DFT results

ordered Hf0.5Zr0.5O2 in Pc, substitutional carbon impurity at the oxygen site paired with an oxygen vacancy defect (C_O–v_O), polar orthorhombic phase, Hf and Zr in alternate (001) planes, charge 0, on the O site with 2 Zr at 2.03 to 2.16 Å and 1 Hf at 2.13 Å and the O site with 2 Zr at 2.04 to 2.16 Å and 1 Hf at 2.13 Å, atom: C with 2 Zr at 2.11 to 2.18 Å, 2 Hf at 2.20 to 2.32 Å and 2 O at 2.63 to 2.67 Å, part of the defect; PBEsol ΔSCF on r²SCAN geometries (remark: such values missed their lab check); ΔEB(C 1s) relative to C_O (q = -2) 1.06 eV
dissociation of adsorbed AlH(CH3)2F into adsorbed Al(CH3)2F and H on the F-covered, Al-terminated RuAl(100) surface (13.0 F nm⁻²), slab cell with a surface area of 1.07 nm²; RPBE//rev-vdW-DF2 (remark: the surface itself rearranges; the layer rearranges into a higher form than its reference, and a lower one may exist; no saddle, and the path may rise further; the top lies below the separated reactants or products); Ea along the proposed path (from the adsorbed reactant) 0.54 eV
diamond cubic Si in Fd-3m, C on Si's site next to interstitial Cl, charge +1, C1 symmetry, local vibrational mode: the 2nd highest of 3, mainly a stretch of Si-C; r²SCAN; ω_harm 590 cm-1; harmonic mode frequency ω (64-site supercell, Brillouin zone sampled at one point) 603 cm-1; harmonic frequency with ¹³C substituted for ¹²C at the defect C atom 572 cm-1; wavenumber ν̃ in the harmonic approximation (Si-30 replacing one Si-28 atom 2.01 Å away from the defect's C) 588 cm-1
low-density amorphous structure of InGaZnO4 at 5.24 grams per cubic centimetre, O atom (bonded to 2 In and 1 Ga; 2.99 Å from the defect) at interstitial H (charge -1; as a hydroxyl; nearest metals Ga at 2.3 Å, Zn at 2.6 Å, Ga at 2.7 Å, Ga at 3.0 Å and In at 3.6 Å); r²SCAN (remark: not checked against measurements; a learned potential made the glass; metals trap two of the electrons, and in HSE06 such forms are almost never as stable as charge +1; without the cell's charged background, about 0.2 eV higher per unit of positive charge; with the core hole its sign may differ); initial-state O 1s core-level shift (CLS) from the mean O binding energy in the defect-free film -0.23 eV; initial-state contribution to the O 1s binding energy shift, referenced to the same atom with no defect present -0.06 eV
hydroxylated low-cristobalite SiO2(101) with 4.9 non-geminal silanols per nm², etch step (*NH)3SiF + HCl(g) → (*NH)2SiClF + *NH2 (HCl breaking the Si-N back bond; NH in place of three of the site's O neighbours), 1.63 nm² slab cell; HSE06-D3(BJ)//r²SCAN+rVV10 (remark: r2SCAN+rVV10 missed its lab check on barriers; a higher saddle may lie on the way; the saddle covers only a later part of the step; the saddle covers only part of the step); reverse barrier from an intermediate 0.26 eV
intermetallic ZrAl3 in I4/mmm, (110) surface plane, outer planes as cut: Al4/Al2Zr2/Al4/Al2Zr2 at depths of 0.0/1.4/2.8/4.3 Å, axes: 4.0 × 4.0 × 17.3 Å; r²SCAN+rVV10//rev-vdW-DF2 (remark: not checked against measurements); surface formation energy (at mid-range chemical potentials) 1.53 J/m^2
zinc selenide (ZnSe) in F-43m, phosphorus replacing selenium at the intrinsic stacking fault on the (111) plane, charge state -1; r²SCAN (remark: not checked against measurements); dopant segregation energy at the site closest to the fault plane, taken from the side of the polar fault with the lower dopant energy, negative values meaning segregation is favored 0.029 eV; dopant segregation energy at the most favorable site near the fault, taken from the side of the polar fault with the lower dopant energy, negative values meaning segregation is favored 0.006 eV
BuOH adsorbed on hydroxylated α-Al2O3(0001), with 15.3 bridging OH per nm², associative (non-dissociative) adsorption at 0.73 nm⁻²; r²SCAN+rVV10 (remark: not checked against measurements); binding energy to the surface (negative if bound) -0.96 eV
Y-doped m-Hf0.5Zr0.5O2 (P21/c), 12.5 cat% Y, with 3.12% compensating O vacancies, Hf14Zr14Y4O62 SQS supercell, one configuration, matched to the polar phase's (001) plane at 0% biaxial strain, own lowest-energy orientation; r²SCAN+rVV10 (remark: not checked against measurements); min(apc, bpc, cpc) 5.079 Å; intermediate-length cell edge in the pseudocubic setting 5.255 Å; pseudocubic long-axis length 5.311 Å
zinc-blende GaAs in F-43m, substitutional bismuth impurity at the gallium site (Bi_Ga); HSE06 (remark: unreliable, as a larger cell changes the relaxation energy greatly); average phonon energy for hole capture in charge state 0 19 meV
HCHO(a) → HCO(a) + H(a) on TiN(100)-N/Ti; optB88-vdW//rev-vdW-DF2 (remark: not checked against measurements); reaction energy at infinite separation of the adsorbed species 1.05 eV
isolated neutral Ti–Ru atom pair, collision treated classically, repulsive wall only, lowest state found, as a function of relative translational energy; scalar-relativistic r²SCAN (remark: not checked against measurements); diffusion cross-section Q⁽¹⁾ at E = 100 eV 3.54 Å²; diffusion cross-section Q⁽¹⁾ at E = 300 eV 2.34 Å²; diffusion cross-section Q⁽¹⁾ at E = 1000 eV 1.34 Å²; diffusion cross-section Q⁽¹⁾ at E = 3000 eV 0.684 Å²
reaction AlCpCl* → AlCl* + (Cp)* on Al/Co-terminated CoAl(110); optB88-vdW//rev-vdW-DF2 (remark: this method puts whole depositions too far uphill); reaction energy at infinite separation of the adsorbed species 0.17 eV
W in Im-3m, randomly distributed O interstitials, 12.0 defects per 100 lattice sites; r²SCAN on PBEsol geometries (remark: not fully relaxed); density of states at the Fermi level 0.45 states/(eV atom)
aq. H2O2 oxidation of GeF3-SiH3 (Ge-Si bond, SiGe cluster model), explicit solvation by 3 extra waters, 1 molar etchant, oxidation in more than one elementary step; ωB97M-V/C-PCM//B3LYP-D4 (remark: this method missed its lab check; another path, with a much lower barrier, may be taken instead; ωB97M-V's barriers for Ge and SiGe are far above those from measured etch rates); free energy of activation ΔG_act (25 °C, max. rise from reactants or any prior minimum) 66.0 kJ/mol; decadic logarithm of the Eyring–Polanyi rate per bond in s⁻¹ at 25 °C with etchant at 1 mol dm⁻³ 1.2
isolated neutral Mg–Xe atom pair, lowest of the calculated electronic states; scalar-relativistic r²SCAN; HOMO level at 0.2 Å separation -3.30 eV; HOMO level at 0.25 Å separation -4.08 eV; HOMO level at 0.3 Å separation -4.46 eV; HOMO level at 0.35 Å separation -1.17 eV; HOMO level at 0.4 Å separation -1.81 eV; HOMO level at 0.45 Å separation -2.67 eV